| Compound | System | Method | Remark | Result |
|---|---|---|---|---|
| monoclinic hafnia | Nb–vacancy defect pair (Nb_Hf–V_O), charge -3, spin 1, on the O site with 3 Hf at a mean 2.08 Å, about C1 symmetry, nucleus: O with 3 Hf at 2.04 to 2.24 Å and 1 Nb at 2.23 Å, 2.23 Å from the atom with the most spin | HSE06 | the ground state is unsure | isotropic hyperfine parameter a for ¹⁷O -0.28 MHz; ¹⁷O dipolar hyperfine coupling T (A∥ = a_iso + 2T) -2.50 MHz; ¹⁷O quadrupole coupling constant -1.29 MHz; asymmetry of the EFG tensor 0.32; site spin magnetisation (Voronoi-cell integration) 0.078 electrons; p-projected spin magnetization within the atom's PAW sphere 0.016 electrons |
| gaseous Co(SiCl3) | name: (trichlorosilyl)cobalt | binary-encounter-Bethe (BEB) theory on G0W0 levels//ωB97X-D3(BJ) | not checked against measurements | total cross section for ionization by electron impact at 10 eV 0.190 Å²; total cross section for ionization by electron impact at 12 eV 0.980 Å²; total cross section for ionization by electron impact at 15 eV 3.64 Å²; total cross section for ionization by electron impact at 20 eV 7.96 Å²; total cross section for ionization by electron impact at 30 eV 13.4 Å²; total cross section for ionization by electron impact at 50 eV 17.6 Å² |
| the reaction Rh(EtCp)(chd)* → Rh(chd)* + (EtCp)* on Rh(211) precovered with 7.9 O per nm² | 1.78 nm² cell, chd: 1,3-cyclohexadiene | harmonic transition-state theory on RPBE//rev-vdW-DF2 | a lower path may have been missed; may be too fast, as any rise to the separated fragments isn't counted | base-10 logarithm of the reaction probability per incident gas molecule at 300 °C, if not blocked by the layer -25.0 |
| Bi located at the Σ5 (001) twist grain boundary of bcc Mo | area per solute atom of 0.99 nm² | RPBE | only its sign in r2SCAN was checked against measurements | Rice-Wang strengthening energy per solute atom (positive = strengthening, negative = embrittling), solute in its most stable site on either fracture surface -3.40 eV |
| the aqueous cleavage of the Si-O bond of SiF3-OSiH3 (a cluster model of SiO2) by HF | 2 further explicit waters, etchant at 1 mol/L, associative path | ωB97M-V/SMD//B3LYP-D4 | this method missed its lab check | relative Gibbs energy of the post-reaction complex (25 °C, separated reactants as zero) 9.3 kJ mol⁻¹ |
| gadolinium-doped Hf0.5Zr0.5O2, antipolar orthorhombic phase (Pbca), 12.5% of cation sites doped, 3.12% of oxygen sites vacant as compensation | coherent with the (111) plane of the polar phase at 0% biaxial strain, in its own most stable orientation, one SQS supercell (Hf14Zr14Gd4O62) | HSE06 on r2SCAN+rVV10 geometries | not checked against measurements; 4f levels left out | highest occupied electronic level measured from that of the polar Pca2_1 film, with energies lined up at the anions -0.06 eV; conduction-band offset relative to the polar Pca21 film (anion-aligned) -0.03 eV |
| Nb vacancy on the Nb/Si-terminated (11-20) surface of C40 NbSi2 | unreconstructed surface, lowest-energy termination | RPBE + transition-state theory with r2SCAN vibrations | the same calculation in r2SCAN missed its lab check on pure metals' adatoms; a lower path may exist; may not be converged with the cell's size; this ideal face wouldn't be stable in equilibrium | log₁₀(D⊥ / cm² s⁻¹) of the defect at 300 °C, perpendicular to [001] -18.3; decimal logarithm of the thickness-weighted surface mass diffusivity δD in cm³/s at 100 °C, across [001], in the stoichiometric crystal -39.4; decimal logarithm of the thickness-weighted surface mass diffusivity δD in cm³/s at 300 °C, across [001], in the stoichiometric crystal -28.1; decimal logarithm of the thickness-weighted surface mass diffusivity δD in cm³/s at 400 °C, across [001], in the stoichiometric crystal -25.0 |
| vacant O site near the amorphous HfO2/monolayer MoS2 interface | distance to interface 2 = 6.1 Å, in a-HfO2, Hf coordination number 3 | TASK | one site in one model; one charge is only metastable; not converged with the cell's size; a lower structure may be missing; the same calculation in HSE06 missed its lab check | ε(+2/+1) − E_VBM (monolayer MoS2) 3.72 eV; ε(+2/0) − E_VBM (monolayer MoS2) 3.37 eV |
| amorphous In-Zn oxide (In:Zn = 2:1) | O atom (neighbours In at 2.04 Å (which has 6 O), In at 2.05 Å (5 O), In at 2.11 Å (5 O)), defect-free, quenched sample 8, 1 eV broadening, energy scale calibrated to ZnO's measured peak | r2SCAN with a full core hole | such values missed their lab check; a learned potential made the glass | oxygen K-edge XAS onset (0.25 Mb cross-section threshold) 531.56 eV; centre of gravity of the oxygen K-edge X-ray absorption spectrum over 528–548 eV 538.26 eV; O K-edge NEXAFS peak position (1st of 2) 533.0 eV; O K-edge XAS peak position (peak 2 of 2) 536.5 eV |
| fluorinated α-Al2O3(0001) with 10.2 F/nm² | ligand transfer F* + SiHCl(CH3)2 → H* + SiFCl(CH3)2, which hands H to a top Al atom (originally bonded to 2 O and 2 F), surface area of 1.37 nm² per cell | r2SCAN+rVV10 | not checked against measurements; the starting site has a lower form | E(most strongly bound state found) − E(separated reactants) -0.66 eV; reaction energy from the most stable bound state found to the separated products 0.91 eV |
| P substituting for Cu at the metastable form of the coincidence interface of Al-terminated θ-CuAl2(001) with Ta-terminated WC-type TaN(0001) | one solute atom per 1.08 nm², matched at 3:15 surface cells, rotated by 15°, TaN strained by 0.1% and -3.7% | RPBE | the same calculation in r2SCAN missed its lab check; an idealized interface, with no sites tried inside the TaN; the clean interface may be only metastable; the fracture surfaces are metastable; a lower, rearranged form isn't counted; the conductor would break within itself first | change in Griffith work of interfacial separation per solute atom (Rice-Wang, negative if embrittling), solute on the CuAl2 fracture surface -0.38 eV |
| tungsten substituting for gallium together with added fluorine near the amorphous Al2O3/amorphous InGaZnO4 interface | 6.7 Å into the a-InGaZnO4 from interface 1 | r2SCAN | one site in one model; includes a wider rearrangement of the stack; not checked against measurements | Eb (positive if bound) vs. interstitial F 6.3 Å into amorphous InGaZnO4, EF at the valence band maximum of amorphous InGaZnO4 0.49 eV |
| GaN(10-10), with one F on each top Ga and one H on each top N | Mo atom (in Cl2MoO2; bonded to 2 O and 2 Cl, and to 2 F of the surface) of reacted MoO2Cl2 (turned into Cl2FMoO2 (with F from the slab, on F and Ga)), coverage 1.01 per nm² | r2SCAN ΔSCF on r2SCAN+rVV10 geometries | not checked against measurements; other products may be lower; less sure, as electrons probably drifted into a level that the hole pulls down; less sure for a transition metal in a compound | Mo 3d5/2 XPS chemical shift vs. Mo bonded to 2 O and 2 Cl in MoO2Cl2 vapor -0.61 eV; final-state component of the Mo 3d5/2 CLS vs Mo bonded to 2 O and 2 Cl in MoO2Cl2(g) -1.72 eV |
| amorphous gallium-zinc oxide (2:1 Ga:Zn) | O atom (bonded to 1 Ga and 2 Zn; to 1 Ga and 3 Zn without the defect; 2.84 Å from the defect) at an O vacancy holding one H (charge +1; as H on metal; the missing O was bonded to 2 Ga and 1 Zn; nearest metals Zn at 1.7 Å, Ga at 1.8 Å, Ga at 3.1 Å, Ga at 3.3 Å and Ga at 3.3 Å) | r2SCAN | such values missed their lab check; a learned potential made the glass | ¹⁷O QCC (C_Q) 4.24 MHz; asymmetry ηQ of the quadrupole coupling tensor 0.23 |
| H3O⁺-assisted aqueous hydrolysis of the Hf-O bond in the Hf silicate cluster HfF3-OSi(OH)3 | microsolvated by 3 additional H2O, c(etchant) = 1 mol/L, bond hydrolysis | ωB97M-V/SMD//B3LYP-D4 | this method missed its lab check; B3LYP-D4 and ωB97M-V disagree, so the saddle may be misplaced; the metal has fewer neighbors than in many solids, so may react far more easily than its film; the metal may hold too few waters; ωB97M-V's barriers on metals are below measured ones; forms with a further bridge, which can be much lower, were left out | in vacuo electronic energy contribution to the free energy of activation at 25 °C -20.8 kJ mol⁻¹; implicit solvation contribution to the free energy barrier at 25 °C 26.6 kJ mol⁻¹; thermal enthalpy contribution to the Gibbs free energy of activation at 25 °C -1.2 kJ mol⁻¹; −TΔS contribution to ΔG‡ at 25 °C 4.5 kJ mol⁻¹ |
| CH3C(O)CHC(CH2)O* scission to CH3C(O)CHCCH2* + O* on Si-terminated PtSi (011) (axis convention b < a < c) precovered by 15.8 Si nm⁻² | in-plane cell area 1.58 nm² | rev-vdW-DF2 | not checked against measurements; the surface itself rearranges; the layer rearranges into a higher form than its reference, and a lower one may exist; the search may have missed a lower arrangement of the layer | reaction energy at infinite separation of the adsorbed species -0.75 eV |